* Cu10Te4S13 (Cm): r²SCAN magnetic moment 0.00 μB per atom
* LaTeI (P21/c): r2SCAN+rVV10 magnetic moment 0.00 μB per atom
* Be4Eu3Si2As2 (P-3m1): r2SCAN+rVV10 (remark: the magnetic order is undecided) magnetic moment 1.91 μB per atom
* Fe2SiO4F (P-1): r2SCAN+U magnetic moment 0.00 μB per atom
* UTh3O8 (R-3m): r²SCAN magnetic moment 0.17 μB per atom
* Pd6GdLa (Fm-3m): r²SCAN (remark: the magnetic order is undecided) magnetic moment 0.00 μB per atom
* Cu2Li4S3 (Fmmm): r2SCAN+rVV10 magnetic moment 0.00 μB per atom
* VLi3S4 (I-42m): r²SCAN magnetic moment 0.00 μB per atom
* alpha-VSr2O4: r2SCAN+rVV10 (remark: the magnetic order is undecided) magnetic moment 0.14 μB per atom
* HfBr2F2 (P4/mmm): r2SCAN+rVV10 magnetic moment 0.00 μB per atom
* LiCaAlF6 (LiCAF) (P-31c): PBE0 magnetic moment 0.00 μB per atom
* AlBeBC2 (P2/m): r²SCAN magnetic moment 0.00 μB per atom